{"compound": "a Σ5(210) grain boundary in Ir with Si in hole 1 and B in hole 2, in a 2-fold cell", "method": "r2SCAN meta-GGA", "ΔE_seg per defect [eV]": -1.27, "excess volume per unit area [Å]": 0.766}
{"compound": "(11-23) grain boundary in Ru with C in hole 2 and its roomy atom taken out and O for its tight atom", "method": "r2SCAN (VASP, on a learned potential's structure, cutoff ev: 450, mesh ang: 32, semicore: True)", "ΔE_seg per defect [eV]": -1.47, "grain boundary excess energy [J m⁻²]": 0.96}
{"compound": "(112̄4) GB in Ru with N inserted in interstice 2", "method": "r2SCAN meta-GGA", "ΔE_seg per defect [eV]": -1.44, "excess volume per unit area [Å]": 0.496}
{"compound": "a Σ3(112) grain boundary in W with H in hole 1 and Si for its roomy atom, in a 3-fold cell", "method": "r2SCAN (VASP, on a learned potential's structure, cutoff ev: 450, mesh ang: 32, semicore: True)", "ΔE_seg per defect [eV]": -0.25, "grain boundary excess energy [J m⁻²]": 0.64}
{"compound": "a Σ13(510) grain boundary in Mo with C in hole 1 and C for its tight atom", "method": "r2SCAN meta-GGA", "ΔE_seg per defect [eV]": -1.53, "grain boundary excess energy [J m⁻²]": 0.0100, "excess volume per unit area [Å]": 0.771, "specific resistance γ_R [fΩ m²]": 0.977}
{"compound": "a (10-12) grain boundary in Ru with C in hole 1", "method": "r2SCAN meta-GGA", "ΔE_seg per defect [eV]": -0.27, "grain boundary excess energy [J m⁻²]": 0.75, "excess volume per unit area [Å]": 0.449, "specific resistance γ_R [fΩ m²]": 0.723}
{"compound": "Cu Σ5(210) grain boundary with substitutional S at the tight site in a 2-fold supercell", "method": "r2SCAN (VASP, on a learned potential's structure, cutoff ev: 450, grain ang: 13.5, mesh ang: 32, relaxed ang: 9.5)", "ΔE_seg per defect [eV]": -1.07, "grain boundary excess energy [J m⁻²]": 0.41}
{"compound": "Σ3(112) twin boundary in W with N occupying interstitial position 1", "method": "r2SCAN (our DFT code, on a learned potential's structure, mesh ang: 32, spin orbit: True)", "ΔE_seg per defect [eV]": -1.93, "grain boundary excess energy [J m⁻²]": -1.66}
{"compound": "(101̄4) grain boundary in Ru (structure 2) with a vacancy at the tight site", "method": "r2SCAN (VASP, on a learned potential's structure, cutoff ev: 450, mesh ang: 32, semicore: True)", "ΔE_seg per defect [eV]": -2.30, "grain boundary excess energy [J m⁻²]": 2.213}
{"compound": "(101̄1) GB in Ru with P inserted in interstice 2", "method": "r2SCAN meta-GGA", "ΔE_seg per defect [eV]": 0.0800, "grain boundary excess energy [J m⁻²]": 0.66, "excess volume per unit area [Å]": 1.22}
{"compound": "Σ13(134) grain boundary in Mo with O at interstitial site 3, C at the roomy substitutional site and a vacancy at the tight site", "method": "PET-MAD (a learned potential, relaxed ang: 6.5)", "ΔE_seg per defect [eV]": -1.04, "grain boundary excess energy [J m⁻²]": 1.43, "excess volume per unit area [Å]": 1.42}
{"compound": "(101̄3) GB in Ru (configuration 2) with interstitial S at site 1", "method": "PET-MAD (a learned potential)", "ΔE_seg per defect [eV]": 0.18, "excess volume per unit area [Å]": 0.652}